At the HSE06 ΔSCF on r2SCAN+rVV10 geometries level, a surface Si atom (bonded to 3 N, and to F of the adsorbate; 0.4 Å below the adsorbate-free surface's top heavy atom) beside intact adsorbed octafluorocyclobutane on pristine (0001) facet of β-phase Si3N4 (θ = 0.67 nm⁻²) (remark: its lab check passed, but had no case like this; the surface is metastable, as it has a lower form; at best metastable, as a reacted form is lower) shows a core-level Si 2p3/2 binding energy (from the vacuum level of the adsorbate-free surface, calibrated to one measured line) of 107.67 eV and a core-level Si 2p3/2 binding-energy shift (relative to the substrate's own line) of 0.85 eV.
At the r2SCAN+rVV10 level, non-centrosymmetric orthorhombic ZrO2 (Pca2_1) with a cation-site Al fraction of 12.5%, a compensating O-site vacancy fraction of 3.12% and dopant clustering on adjacent sites (lowest unconstrained ferroelectric switching pathway identified for 32 f.u., Zr28Al4O62 supercell, zero external stress) shows a volume per cation site (at the transition state) of 33.33 Å³ and a calculated band gap (at the transition state) of 3.8 eV.
According to DD-r2SCAN, the Fe_Zn defect in cubic zinc telluride (F-43m, No. 216) (total magnetic moment 4 μB for q = 0 and 3 μB for q = -1) has a transition level above valence band (0/-1) of 1.85 eV and a transition level below conduction band (0/-1) of 0.64 eV.
At the r2SCAN+rVV10 level, the etch step (*O)2SiCl2 + Cl2(g) → (*O)SiCl3 + *OCl (Cl2 breaking the Si-O back bond; once the site has reacted with 1 HCl) on amorphous SiO2 with 4.1 OH per nm² (at the Si that starts bonded to O at 1.60, O at 1.61, Cl at 2.03 and Cl at 2.04 Å, whose 1.61 Å bond breaks, 1.45 nm² cell) (remark: one patch of a glass that a learned potential made; one site of one small amorphous model; the surface is metastable, as it has a lower form) shows a highest occupied level of the slab (before the step, relative to vacuum) of -7.98 eV and a lowest unoccupied level of the slab (before the step, relative to vacuum) of -1.63 eV.
According to harmonic transition-state theory on RPBE//rev-vdW-DF2, the MoOCl4* + SiCl3* → MoOCl3* + SiCl4* step on the (110) surface of Mo5Si3 with Si termination (remark: a bond is so stretched that an adsorbate may be little more than its pieces; the barrier may be too low, as DFT didn't follow the whole path; a much lower path may exist) has a log10 of the backward rate constant in s⁻¹ (300 °C, per site at unit coverages) of -5.9.
According to DFT-r2SCAN, an O atom (bonded to 1 In and 3 Zn; 2.85 Å from the defect) at an O vacancy holding one H (charge +1; as H on metal; the missing O was bonded to 1 In and 3 Zn; nearest metals Zn at 1.7 Å, Zn at 2.0 Å, Zn at 2.3 Å, In at 2.8 Å and In at 3.1 Å) in amorphous In-Zn mixed oxide with a molar In-to-Zn ratio of 1:2 (remark: not checked against measurements; a learned potential made the glass; includes a lasting rearrangement of the glass; without the cell's charged background, about 0.2 eV higher per unit of positive charge; with the core hole its sign may differ) has an initial-state O 1s binding-energy shift (relative to its element's mean in the defect-free film) of 0.44 eV and an initial-state O 1s binding-energy shift (relative to the same atom without the defect) of 0.02 eV.
At the DFT-r2SCAN level, the Ru_i defect in hexagonal titanium (P63/mmc, No. 194) shows a magnetic moment of Ru of 0 μB, a relaxation volume of 15.2 Å³ and a shortest Ru-Ti distance of 2.31 Å.
According to DFT-PBEsol, a single P adatom on Mo(100) (remark: the same calculation in r2SCAN+rVV10 missed its lab check on barriers) has a hopping diffusion barrier in the easiest direction of 1.698 eV.